{"formula": "BaAgP", "sg": "P-6m2", "case": "-4.5% uniaxial strain along [0001]", "xc": "HSE06", "calculated minimum direct energy gap [eV]": 1.473, "strain-induced change in total energy [meV/atom]": 14.82, "axial stress under uniaxial loading (tensile positive) [GPa]": -3.973}
{"formula": "BaMg2O3", "sg": "Immm", "xc": "GW (G0W0@r2SCAN)", "calculated minimum direct energy gap [eV]": 5.431}